Simulation summary

We ran HSE06 + one-dimensional multiphonon theory on a complex of magnesium substituting for hafnium and titanium substituting for hafnium in m-hafnium oxide (net magnetization 0 μB (q = 0), 1 μB (q = -1), metastable geometry for q = -1) (remark: one charge is never the lowest (negative U); such values missed their lab check badly, and real capture can be far faster) and found that its electron capture cross section by direct multiphonon emission at 300 K for the defect in charge state 0 is 4.5e-17 cm², its electron capture cross section by direct multiphonon emission at 150 K for the defect in charge state 0 is 3.6e-17 cm², its electron capture cross section by direct multiphonon emission at 450 K for the defect in charge state 0 is 7e-17 cm², its electron capture coefficient C_n at 300 K by direct multiphonon capture, initial charge state 0 is 4.2e-10 cm³/s and its thermal activation energy of σ_n near 300 K, electron capture at q = 0 is 0.02 eV.
We ran DD-r2SCAN + one-dimensional multiphonon theory with HSE06 coupling on interstitial nickel in sapphire (alumina) (spin magnetic moments of 2 and 1 μB in charge states +2 and +1, respectively) (remark: from an extrapolated curve; other routes probably dominate; depends on where the coupling is taken; such values missed their lab check badly, and real capture can be far faster) and found that its electron capture cross section by direct multiphonon emission at 300 K for the defect in charge state +2 is 4.6e-20 cm².
When Au on Zr's site in monoclinic ZrO2 (P21/c) (net spin 1 μB at charge +2 and 0 μB at charge +1, in a metastable form at charge +1) is calculated with DD-r2SCAN + one-dimensional multiphonon theory with HSE06 coupling (remark: the host also self-traps holes; from an extrapolated curve; such values missed their lab check badly, and real capture can be far faster), the direct multiphonon hole capture cross-section at 300 K, charge state +1 is 2.4e-18 cm².
When a complex of scandium substituting for silicon and the silicon vacancy in 4H-silicon carbide (hk configuration on Si sites, total magnetic moment 3 μ_B for q = -2 and 2 μ_B for q = -3) is calculated with r2SCAN + one-dimensional multiphonon theory with HSE06 coupling (remark: the same atoms are lower as another defect; the spin is unsure; the pair isn't bound at some charges; other routes probably dominate; such values missed their lab check badly, and real capture can be far faster), the electron capture cross section by direct multiphonon emission at 300 K for the defect in charge state -2 is 4.2e-21 cm².
We ran r2SCAN + one-dimensional multiphonon theory with HSE06 coupling on a complex of nitrogen substituting for oxygen and the gallium vacancy in β-gallium oxide (#12) (with the Ga site 4-coordinated by O (⟨d⟩ = 1.84 Å) and the O site 3-coordinated by Ga (⟨d⟩ = 1.87 Å), net spin moment 1 μ_B at q = -1, 0 μ_B at q = -2, q = -2 metastable) (remark: one charge is never the lowest (negative U); a lower electronic state was found; such values missed their lab check badly, and real capture can be far faster) and found that its electron capture cross section by direct multiphonon emission at 300 K for the defect in charge state -1 is 1.6e-23 cm².
When a complex of interstitial fluorine and interstitial oxygen in diamond cubic silicon (#227) (spin magnetic moments of 0 and 1 μB in charge states +1 and 0, respectively) is calculated with r2SCAN + one-dimensional multiphonon theory with HSE06 coupling (remark: one charge is never the lowest (negative U); such values missed their lab check badly, and real capture can be far faster), the direct multiphonon hole capture cross-section at 300 K, charge state 0 is 2.7e-16 cm².
When a complex of magnesium substituting for gallium and the gallium vacancy in alpha-gallium nitride (spin magnetic moments of 3 and 2 μB in charge states -1 and -2, respectively) is calculated with HISS + one-dimensional multiphonon theory with HSE06 coupling (remark: the spin is unsure; the pair isn't bound at some charges; from an extrapolated curve; other routes probably dominate; such values missed their lab check badly, and real capture can be far faster), the electron capture cross section by direct multiphonon emission at 300 K for the defect in charge state -1 is 1.1e-23 cm² and the direct multiphonon hole capture cross-section at 300 K, charge state -2 is 1.2e-20 cm².
We ran HISS + one-dimensional multiphonon theory with HSE06 coupling on a complex of magnesium substituting for zinc and the zinc vacancy in IGZO (#10) (cation-ordered structure, total magnetic moment 1 μB for q = +1 and 0 μB for q = 0) (remark: one charge is never the lowest (negative U); other routes probably dominate; such values missed their lab check badly, and real capture can be far faster) and found that its electron capture cross section by direct multiphonon emission at 300 K for the defect in charge state +1 is 1.3e-15 cm².
We ran DD-r2SCAN + one-dimensional multiphonon theory with HSE06 coupling on technetium substituting for titanium in antiferrodistortive strontium titanate (spin magnetic moments of 0 and 1 μB in charge states +3 and +2, respectively) (remark: the carrier changes its orbital on the way; depends on the cell's size; may include a distortion of the host itself; from an extrapolated curve; other routes probably dominate; such values missed their lab check badly, and real capture can be far faster) and found that its electron capture cross section by direct multiphonon emission at 300 K for the defect in charge state +3 is 3e-21 cm².
We ran HISS + one-dimensional multiphonon theory with HSE06 coupling on a complex of aluminum substituting for zirconium and interstitial hydrogen in ordered Hf₀.₅Zr₀.₅O₂ (#7) (net magnetization 1 μB (q = -1), 0 μB (q = -2), metastable geometry for q = -1) (remark: one charge is never the lowest (negative U); such values missed their lab check badly, and real capture can be far faster) and found that its electron capture cross section by direct multiphonon emission at 300 K for the defect in charge state -1 is 2e-17 cm².
We ran r2SCAN + one-dimensional multiphonon theory with HSE06 coupling on a complex of oxygen substituting for nitrogen and interstitial hydrogen in wurtzite aluminum nitride (#186) (net magnetization 0 μB (q = +2), 1 μB (q = +1), metastable geometry for q = +2) (remark: one charge is never the lowest (negative U); the pair isn't bound at some charges; the carrier changes its orbital on the way; one vibration describes it poorly; from an extrapolated curve; near or past the s-wave limit, so it only shows fast capture; such values missed their lab check badly, and real capture can be far faster) and found that its electron capture cross section by direct multiphonon emission at 300 K for the defect in charge state +2 is 1.1e-13 cm².